{"formula": "a single Ir adatom on Au(100)", "xc": "transition-state theory on PBEsol with r²SCAN+rVV10's prefactor", "remark": "the same calculation in r2SCAN+rVV10 missed its lab check on barriers; the adatom is metastable, as it's lower once it enters or rearranges the surface; functionals disagree on its spin; the prefactor is assumed, and may be tenfold off; only a scale, as the barrier is under 3 kT", "rate per path of exchange with a surface atom (400 °C) [s⁻¹]": 2.4e+11}
{"formula": "single Ni atom adsorbed on Cu(110)", "xc": "transition-state theory on RPBE with r²SCAN+rVV10's prefactor", "remark": "the same calculation in r2SCAN+rVV10 missed its lab check on barriers; the prefactor is assumed, and may be tenfold off", "rate per path of exchange with a surface atom (25 °C) [s⁻¹]": 3.1e+07, "rate per path of exchange with a surface atom (100 °C) [s⁻¹]": 3e+08, "rate per path of exchange with a surface atom (250 °C) [s⁻¹]": 4.1e+09, "rate per path of exchange with a surface atom (400 °C) [s⁻¹]": 1.8e+10}
{"formula": "single Ti atom adsorbed on Al(110)", "xc": "transition-state theory on RPBE with r²SCAN+rVV10's prefactor", "remark": "the same calculation in r2SCAN+rVV10 missed its lab check on barriers; the adatom is metastable, as it's lower once it enters or rearranges the surface; the prefactor is assumed, and may be tenfold off; only a scale, as the barrier is under 3 kT", "rate per path of exchange with a surface atom (250 °C) [s⁻¹]": 4.3e+11, "rate per path of exchange with a surface atom (400 °C) [s⁻¹]": 8e+11}
{"formula": "W monomer on Mo(110) with a quarter of the first-layer atoms replaced by Ru", "xc": "transition-state theory on RPBE with r²SCAN+rVV10's prefactor", "remark": "not checked against measurements; the added element's arrangement is assumed; the prefactor is assumed, and may be tenfold off", "rate per path of exchange with a surface atom (25 °C) [s⁻¹]": 7.4e-17, "rate per path of exchange with a surface atom (100 °C) [s⁻¹]": 3.9e-11, "rate per path of exchange with a surface atom (250 °C) [s⁻¹]": 0.00013, "rate per path of exchange with a surface atom (400 °C) [s⁻¹]": 0.53}